Simulation summary

1. BiCl2F (space group Pnma): r²SCAN clamped-ion dielectric permittivity ε(∞) 4.64
2. θ-Al2Cu: GGA-PBE total magnetic moment per atom 0.0 μB per atom